Computed values

| formula | space group | case | method | remark | result | experimental value |
|---|---|---|---|---|---|---|
| Ba2Ni5Ge4 | #12 | - | r2SCAN | - | magnetic moment 0.00 μB/atom | - |
| Zn2Ge3O8 | #212 | - | HSE06 | - | calculated least direct gap 4.64 eV; calculated band gap with spin-orbit coupling 4.60 eV; density 5.68 g/cm³; energy above competing phases 7 meV/atom | density 5.72 g/cm³ (ordered spinel, X-ray density) |
| Ga16Sn7ReO32 | Cm | - | r2SCAN | - | volume 14.8 Å³/atom | - |
| Ag2ZnSiTe4 | #82 | neutral Ag-site vacancy | r2SCAN+rVV10 | - | change of the net moment by a vacancy 0.00 μB | - |
| V3Sb4 | #12 | - | r2SCAN | - | largest atomic moment 1.93 μB; magnetisation 0.00 T; size of the spin polarisation at Fermi level 0.00 %; lead of parallel spins over the best other order -26 meV per magnetic atom | - |
| Ge3P4 | P-43m | - | HSE06 | - | volume 20.3 Å³/atom | - |
| TlHoS2 | #166 | - | r2SCAN+rVV10 | 4f moments left out | magnetic moment 0.00 μB/atom | - |
| Er5P4S | #87 | - | r2SCAN | - | shear modulus 71 GPa; Young's modulus 172 GPa | - |